In2GaAlP4 [R3m], Cd substituting for Al, 1 in 4 by GGA-PBE → a 4.061 Å, length of lattice vector c 40.07 Å, average distance from the dopant site to its 4 nearest neighbors 2.557 Å, relative change in volume per atom 1.233 %